Calculated properties

- p(2×2)-O/Ir(111) (0.25 ML, fcc hollow), Al atom (bonded to 3 N, and to O of the surface) of intact adsorbed Al(NMe2)3, coverage 0.98 × 10¹⁴ cm⁻²: PBEsol ΔSCF on r2SCAN+rVV10 geometries (remark: not checked against measurements) core-level Al 2p3/2 binding-energy shift (relative to Al bonded to 3 N in gaseous Al(NMe2)3, after adding the adsorbate-free surface's work function) 0.30 eV
- hydroxylated α-Al2O3(1-102), with 4.1 terminal OH and 4.1 bridging OH per nm², surface Al atom (bonded to 5 O, and to Cl of the adsorbate; 1.6 Å below the adsorbate-free surface's top heavy atom) beside reacted SiCl4 (split into Cl3Si (on O) and Cl (on Al)), coverage 0.82 per nm²: r2SCAN ΔSCF on r2SCAN+rVV10 geometries (remark: its lab check passed, but had no case like this; other products may be lower) Al 2p3/2 binding energy shift relative to the substrate peak 0.30 eV, initial-state contribution to the substrate-referenced aluminum 2p3/2 binding-energy shift 0.24 eV, final-state contribution to the Al 2p3/2 core-level shift relative to the substrate peak 0.06 eV
- dimerized (100) surface of Si0.5Ge0.5 with (2×1) periodicity and one chlorine atom adsorbed on each dimer atom, Al atom (in C2H6Al; bonded to 2 C, and to 2 Cl of the surface) of reacted AlMe3 (split into C2H6AlCl (with Cl from the slab, on Cl) and CH3 (on Si)), coverage 0.82 × 10¹⁴ cm⁻²: r2SCAN ΔSCF on r2SCAN+rVV10 geometries (remark: not checked against measurements; one random arrangement of the alloy; other products may be lower) EB(Al 2p3/2) − EB(Al 2p3/2, Al bonded to 3 C in gaseous AlMe3) -0.40 eV, initial-state contribution to the Al 2p3/2 core-level binding-energy shift relative to Al bonded to 3 C in gaseous AlMe3 1.30 eV, final-state part of the Al 2p3/2 CLS vs. Al bonded to 3 C in gas-phase trimethylaluminum -1.70 eV
- clean (101) face of TiO2 in the anatase structure, Al atom (bonded to 3 Cl, and to O of the surface) of intact adsorbed AlCl3, coverage 0.86 × 10¹⁴ cm⁻²: PBEsol ΔSCF on r2SCAN+rVV10 geometries (remark: not checked against measurements) Al 2p3/2 core-level shift with respect to Al bound to 3 Cl atoms in gaseous AlCl3 -2.50 eV
- adsorbate-free Au (111) facet, Al atom (in C2H6Al; bonded to 2 C, and to 2 Au of the surface) of the adsorbed product of the step AlMe3 → AlMe2* + Me*, coverage 0.86 × 10¹⁴ cm⁻²: PBEsol ΔSCF on r2SCAN+rVV10 geometries (remark: not checked against measurements; the real surface's full reconstruction is left out; the product may have lower forms) core-level Al 2p3/2 binding-energy shift (relative to Al bonded to 3 C in gaseous AlMe3, after adding the adsorbate-free surface's work function) -1.62 eV
- AlN(0001), with three F for every four top Al atoms, surface Al atom (bonded to F and 3 N; 1.7 Å below the adsorbate-free surface's top heavy atom; one of 3 alike) beside intact adsorbed SiMe3(NMe2), coverage 1.00 per nm²: r2SCAN ΔSCF on r2SCAN+rVV10 geometries (remark: its lab check passed, but had no case like this; the slab has an unscreened polarization field; the slab's own field lowers the top's lines by roughly 0.55 eV against the substrate's; a bond of the surface opens) Al 2p3/2 binding energy shift relative to the substrate peak -0.45 eV, initial-state contribution to the substrate-referenced aluminum 2p3/2 binding-energy shift -0.83 eV
- fluorinated (-111) face of monoclinic-phase HfO2 carrying 18.3 fluorine atoms per square nanometer, Al atom (bonded to 2 C, and to F of the surface) of intact adsorbed AlMe3, coverage 0.76 × 10¹⁴ cm⁻²: HSE06 ΔSCF on r2SCAN+rVV10 geometries (remark: not checked against measurements; the surface is metastable, as it has a lower form; partly dissociated, with a bond stretched by over 18%; at best metastable, as a reacted form is lower; a bond of the surface opens) EB(Al 2p3/2) − EB(Al 2p3/2, Al bonded to 3 C in gaseous AlMe3) 1.16 eV
- clean InAs(110), Al atom (in C2H6Al; bonded to 2 C, and to 2 As of the surface) of the adsorbed product of the step AlMe3 → AlMe2* + Me*, coverage 0.64 × 10¹⁴ cm⁻²: PBEsol ΔSCF on r2SCAN+rVV10 geometries (remark: not checked against measurements; the product may have lower forms) EB(Al 2p3/2) − EB(Al 2p3/2, Al bonded to 3 C in gaseous AlMe3) -1.56 eV